First-principles data

transition state of the gas-phase protolysis Ru(EtCp)(dmpd) + HI → Ru(dmpd)I + EtCpH, singlet path; EtCpH: 1-ethylcyclopentadiene, dmpd: 2,4-dimethylpentadienyl / ωB97X-D3(BJ) (remark: a structure keeps a stray imaginary mode) / Ru-C distance (breaking bond) 2.18 Å / Ru-C Mayer bond order (breaking bond) 1.24 / H-I distance (breaking bond) 1.64 Å / H-I Mayer bond order (breaking bond) 0.82 / Ru-I distance (forming bond) 3.02 Å / Ru-I Mayer bond order (forming bond) 0.30